shorted capacitor of wurtzite Al0.67Sc0.33N (0001) on Pt(111) and under Au(111), 8 cation planes thick, ordered alloy with zigzag chains of the rarer cation, fcc Pt and fcc Au strained to fit the film, abrupt single-domain model, polarized toward the top interface, at the interface that the polarization points away from by r2SCAN+rVV10 (remark: not checked against measurements) => areal density of contacts from the film's N to the electrode's Pt 10.9 per nm², shortest length of contacts from the film's N to the electrode's Pt 2.09 Å, mean length of contacts from the film's N to the electrode's Pt 2.13 Å, areal density of contacts from the film's Sc to the electrode's Pt 14.5 per nm², shortest length of contacts from the film's Sc to the electrode's Pt 2.65 Å, mean length of contacts from the film's Sc to the electrode's Pt 3.31 Å